Simulation summary

Within transition-state theory on HSE06-D3(BJ)//r2SCAN+rVV10, MoO2Br2 adsorbed on a full inhibitor layer of bis(dimethylamino)dimethylsilane (bound by SiMe2(NMe2)2 + H* → SiC4H12N* + C2H7N; 2.1 per nm²) on amorphous SiO2 with 4.1 OH per nm² (1.45 nm² cell) (remark: not checked against measurements; one patch of a glass that a learned potential made; the slab has a lower form; with estimated vibrations) is found to have an Arrhenius activation energy of molecular desorption at 400 °C of 0.79 eV, a common logarithm of k$_{des}$ in s⁻¹ for the molecularly adsorbed species leaving intact at 250 °C of 10.5 and a common logarithm of k$_{des}$ in s⁻¹ for the molecularly adsorbed species leaving intact at 400 °C of 12.2.